[scalar-relativistic r2SCAN] an isolated pair of neutral Zr and Pd atoms, lowest electronic state found, the interaction energy over the bare nuclei's repulsion (remark: not checked against measurements): screening function at an interatomic distance of 0.7 Å = 0.0239, screening function at an interatomic distance of 0.8 Å = 0.0162, screening function at an interatomic distance of 0.9 Å = 0.0107
[scalar-relativistic r2SCAN] pair of neutral Rh and Xe atoms in vacuum, lowest-energy electronic solution found, interaction potential in units of the bare nucleus–nucleus Coulomb energy (remark: not checked against measurements): screening function at an interatomic distance of 1.4 Å = 0.00191, screening function at an interatomic distance of 1.5 Å = 0.00132, screening function at an interatomic distance of 1.6 Å = 0.000913, screening function at an interatomic distance of 1.8 Å = 0.000417, screening function at an interatomic distance of 2 Å = 0.000157, screening function at an interatomic distance of 2.2 Å = 4.03e-05